Q: What does r²SCAN with spin–orbit coupling give for C12H9FN2O (Cc, #9)?
A: The magnitude of the valence-band spin splitting is 0.00 meV and the spin splitting of the conduction band is 1 meV.

Task: estimate the r²SCAN with spin–orbit coupling result for In2SeS2 (P-3m1, #164).
Answer: magnitude of the valence-band spin splitting 0.00 meV, α (VB spin splitting) 0.00 eV Å, spin splitting of the conduction band 0.00 meV and k-linear conduction-band spin-splitting coefficient 0.00 eV Å

Q: What does r²SCAN with spin–orbit coupling give for C18H14N4OS (P21)?
A: The magnitude of the valence-band spin splitting is 0.00 meV and the spin splitting of the conduction band is 0.00 meV.

Q: What does r²SCAN with spin–orbit coupling give for Cr2YLiO8 (I-4m2, #119)?
A: The magnitude of the valence-band spin splitting is 0.00 meV and the spin splitting of the conduction band is 0.00 meV.

Task: estimate the r²SCAN with spin–orbit coupling result for Tl2InCl3 (Cmcm).
Answer: magnitude of the valence-band spin splitting 0.00 meV, α (VB spin splitting) 0.00 eV Å, spin splitting of the conduction band 0.00 meV and k-linear conduction-band spin-splitting coefficient 0.00 eV Å

Task: estimate the r²SCAN with spin–orbit coupling result for AcYTl2Se4 (P2/m, #10).
Answer: magnitude of the valence-band spin splitting 0.00 meV, α (VB spin splitting) 0.00 eV Å, spin splitting of the conduction band 0.00 meV and k-linear conduction-band spin-splitting coefficient 0.00 eV Å

Q: What does r²SCAN with spin–orbit coupling give for Cu4CaS3 (Cmcm, #63)?
A: The magnitude of the valence-band spin splitting is 0.00 meV, the α (VB spin splitting) is 0.00 eV Å, the spin splitting of the conduction band is 0.00 meV and the k-linear conduction-band spin-splitting coefficient is 0.00 eV Å.

Q: What does r²SCAN with spin–orbit coupling give for TlKCO3 (C2/c, #15)?
A: The magnitude of the valence-band spin splitting is 0.00 meV, the α (VB spin splitting) is 0.00 eV Å, the spin splitting of the conduction band is 0.00 meV and the k-linear conduction-band spin-splitting coefficient is 0.00 eV Å.

Task: estimate the r²SCAN with spin–orbit coupling result for Al2Mg2SrN4 (Cm, #8).
Answer: magnitude of the valence-band spin splitting 3 meV and spin splitting of the conduction band 0.00 meV

Q: What does r²SCAN with spin–orbit coupling give for CdCoIO6 (P312)?
A: The magnitude of the valence-band spin splitting is 15 meV, the α (VB spin splitting) is 0.10 eV Å and the spin splitting of the conduction band is 0.00 meV.

Task: estimate the r²SCAN with spin–orbit coupling result for CuLa2KS4 (Cmcm, #63).
Answer: magnitude of the valence-band spin splitting 0.00 meV, α (VB spin splitting) 0.00 eV Å, spin splitting of the conduction band 0.00 meV and k-linear conduction-band spin-splitting coefficient 0.00 eV Å

Task: estimate the r²SCAN with spin–orbit coupling result for KNO (C2/m, #12).
Answer: magnitude of the valence-band spin splitting 0.00 meV, α (VB spin splitting) 0.00 eV Å, spin splitting of the conduction band 0.00 meV and k-linear conduction-band spin-splitting coefficient 0.00 eV Å

Q: What does r²SCAN with spin–orbit coupling give for Al2TeO6 (P321, #150)?
A: The magnitude of the valence-band spin splitting is 0.00 meV and the spin splitting of the conduction band is 0.00 meV.

Task: estimate the r²SCAN with spin–orbit coupling result for KCdCO3F (P-6c2, #188).
Answer: magnitude of the valence-band spin splitting 0.00 meV and spin splitting of the conduction band 0.00 meV

Q: What does r²SCAN with spin–orbit coupling give for Tl3SeF (P21/m)?
A: The magnitude of the valence-band spin splitting is 0.00 meV, the α (VB spin splitting) is 0.00 eV Å, the spin splitting of the conduction band is 0.00 meV and the k-linear conduction-band spin-splitting coefficient is 0.00 eV Å.

Task: estimate the r²SCAN with spin–orbit coupling result for Cs2B12Cl12 (Fm-3).
Answer: magnitude of the valence-band spin splitting 0.00 meV, α (VB spin splitting) 0.00 eV Å, spin splitting of the conduction band 0.00 meV and k-linear conduction-band spin-splitting coefficient 0.00 eV Å

Q: What does r²SCAN with spin–orbit coupling give for Al3Na4Ge3O12Cl (P-43n, #218)?
A: The magnitude of the valence-band spin splitting is 0.00 meV and the spin splitting of the conduction band is 0.00 meV.

Task: estimate the r²SCAN with spin–orbit coupling result for Hg2MgTl3F9 (P-3m1, #164).
Answer: magnitude of the valence-band spin splitting 0.00 meV, α (VB spin splitting) 0.00 eV Å, spin splitting of the conduction band 0.00 meV and k-linear conduction-band spin-splitting coefficient 0.00 eV Å

Q: What does r²SCAN with spin–orbit coupling give for C13H12Cl2N4OPb (P-1, #2)?
A: The magnitude of the valence-band spin splitting is 0.00 meV, the α (VB spin splitting) is 0.00 eV Å, the spin splitting of the conduction band is 0.00 meV and the k-linear conduction-band spin-splitting coefficient is 0.00 eV Å.

Q: What does r²SCAN with spin–orbit coupling give for AgAsF6 (Fm-3m, #225)?
A: The magnitude of the valence-band spin splitting is 0.00 meV, the α (VB spin splitting) is 0.00 eV Å, the spin splitting of the conduction band is 0.00 meV and the k-linear conduction-band spin-splitting coefficient is 0.00 eV Å.

Q: What does r²SCAN with spin–orbit coupling give for InNa2SbCl6 (R3, #146)?
A: The magnitude of the valence-band spin splitting is 0.00 meV, the α (VB spin splitting) is 0.07 eV Å, the spin splitting of the conduction band is 100 meV and the k-linear conduction-band spin-splitting coefficient is 0.48 eV Å.

Q: What does r²SCAN with spin–orbit coupling give for Cu4La4K2S9 (C2/m, #12)?
A: The magnitude of the valence-band spin splitting is 0.00 meV, the α (VB spin splitting) is 0.00 eV Å, the spin splitting of the conduction band is 0.00 meV and the k-linear conduction-band spin-splitting coefficient is 0.00 eV Å.

Task: estimate the r²SCAN with spin–orbit coupling result for ordered CdSe0.8S0.2 (P3m1, #156).
Answer: magnitude of the valence-band spin splitting 0.00 meV, spin splitting of the conduction band 0.00 meV and k-linear conduction-band spin-splitting coefficient 0.06 eV Å

Task: estimate the r²SCAN with spin–orbit coupling result for C12H11N3O3 (P-1, #2).
Answer: magnitude of the valence-band spin splitting 0.00 meV, α (VB spin splitting) 0.00 eV Å, spin splitting of the conduction band 0.00 meV and k-linear conduction-band spin-splitting coefficient 0.00 eV Å

Q: What does r²SCAN with spin–orbit coupling give for ScSiSe3 (R-3, #148)?
A: The magnitude of the valence-band spin splitting is 0.00 meV, the α (VB spin splitting) is 0.00 eV Å, the spin splitting of the conduction band is 0.00 meV and the k-linear conduction-band spin-splitting coefficient is 0.00 eV Å.

Q: What does r²SCAN with spin–orbit coupling give for ZnRb2CsCl5 (I4/mcm, #140)?
A: The magnitude of the valence-band spin splitting is 0.00 meV, the α (VB spin splitting) is 0.00 eV Å, the spin splitting of the conduction band is 0.00 meV and the k-linear conduction-band spin-splitting coefficient is 0.00 eV Å.

Task: estimate the r²SCAN with spin–orbit coupling result for Ba2GeS3F2 (Pnma, #62).
Answer: magnitude of the valence-band spin splitting 0.00 meV, α (VB spin splitting) 0.00 eV Å, spin splitting of the conduction band 0.00 meV and k-linear conduction-band spin-splitting coefficient 0.00 eV Å

Q: What does r²SCAN with spin–orbit coupling give for RbCsGeSe2S (C2/m, #12)?
A: The magnitude of the valence-band spin splitting is 0.00 meV, the α (VB spin splitting) is 0.00 eV Å, the spin splitting of the conduction band is 0.00 meV and the k-linear conduction-band spin-splitting coefficient is 0.00 eV Å.

Q: What does r²SCAN with spin–orbit coupling give for SrCsF3 (R-3c, #167)?
A: The magnitude of the valence-band spin splitting is 0.00 meV, the α (VB spin splitting) is 0.00 eV Å, the spin splitting of the conduction band is 0.00 meV and the k-linear conduction-band spin-splitting coefficient is 0.00 eV Å.

Q: What does r²SCAN with spin–orbit coupling give for C26H38N6S2 (P-1, #2)?
A: The magnitude of the valence-band spin splitting is 0.00 meV, the α (VB spin splitting) is 0.00 eV Å, the spin splitting of the conduction band is 0.00 meV and the k-linear conduction-band spin-splitting coefficient is 0.00 eV Å.

Task: estimate the r²SCAN with spin–orbit coupling result for SiO2 (Cmcm).
Answer: magnitude of the valence-band spin splitting 0.00 meV, α (VB spin splitting) 0.00 eV Å, spin splitting of the conduction band 0.00 meV and k-linear conduction-band spin-splitting coefficient 0.00 eV Å

Q: What does r²SCAN with spin–orbit coupling give for Ca4AcO(BO3)3 (Cm)?
A: The magnitude of the valence-band spin splitting is 3 meV, the α (VB spin splitting) is 0.09 eV Å and the spin splitting of the conduction band is 0.00 meV.